TaNbO5 (Pmm2), +5.4% shear strain between [010] and [100] by PBEsol → energy relative to the unstrained structure 2.537 meV atom⁻¹, shear stress component 1.077 GPa